First-principles data

A recoiling Si atom in Si [Fd-3m] (bonded to 4 Si, 144-atom cell at 0 K, kicked about 3° off [311], 32° from pointing at a bonded neighbour, on a line that passes 1.2 Å from the Si atom 2.0 Å ahead) was studied in r2SCAN molecular dynamics (remark: not checked against measurements; the damage lies in a narrow window, as a stronger kick left none; may be too low, as the damage wasn't relaxed), where its threshold displacement energy (for any lasting damage) equals 11.4 eV. Within r2SCAN molecular dynamics, a recoiling Ge atom in SiGe [F-43m] (bonded to 4 Si, 144-atom cell at 0 K, kicked along [-0.2 -1 -0.57], 29° from pointing at a bonded neighbour, on a line that passes 1.2 Å from the Si atom 2.1 Å ahead) (remark: not checked against measurements) is found to have a threshold displacement energy (for any lasting damage) of 21.6 eV and a threshold displacement energy (for a Frenkel pair, not necessarily of the struck atom) of 21.6 eV. A PKA on the Si sublattice of C1 Si1 [P63mc] (polytype 4H, site: one of the inequivalent positions, coordination: 4 C, cell: 192 atoms at 0 K, recoil: ≈3° off a bond axis and away from that neighbor, angle to closest bond direction: 69°, angle to c: 69°, impact parameter: 1.6 Å to C lying 3.2 Å ahead) was studied in r2SCAN molecular dynamics (remark: not checked against measurements), where its threshold displacement energy (for any lasting damage) equals 23.7 eV and its threshold displacement energy (for a Frenkel pair, not necessarily of the struck atom) equals 23.7 eV. Within r2SCAN molecular dynamics, a PKA on the N sublattice of N4 Si3 (β-Si3N4 structure, PKA off the threefold axes with 3 Si neighbors, 182-atom supercell, 0 K, recoil direction [-0.17 0.03 0.14 1], 56° from the direction to a bonded neighbor, impact parameter 1.4 Å with the Si atom 1.0 Å ahead) (remark: not checked against measurements) is found to have a threshold displacement energy (for any lasting damage) of 19.7 eV and a threshold displacement energy (for a Frenkel pair, not necessarily of the struck atom) of 19.7 eV. Within r2SCAN molecular dynamics, a PKA on the Al sublattice of Al1 N1 [P63mc] (wurtzite-type, 192-atom supercell at 0 K, recoil atom 4-fold coordinated by N, moving toward one bonding partner ~3° off their bond axis, 3° from head-on with a bonding partner, polar angle 108° from c, N atom 1.9 Å along the launch line and 0.1 Å off it) (remark: not checked against measurements) is found to have a threshold displacement energy (for any lasting damage) of 19.7 eV and a threshold displacement energy (for a Frenkel pair, not necessarily of the struck atom) of 19.7 eV. A recoiling O atom in Al2O3 (corundum structure, bonded to 4 Al, 190-atom cell at 0 K, kicked along [-0.77 -0.23 1 0.05], 53° from pointing at a bonded neighbour, on a line that passes 0.6 Å from the O atom 2.5 Å ahead) was studied in PBEsol molecular dynamics (remark: the same calculation in r2SCAN missed its lab check in oxides), where its threshold displacement energy (for any lasting damage) equals 23.7 eV.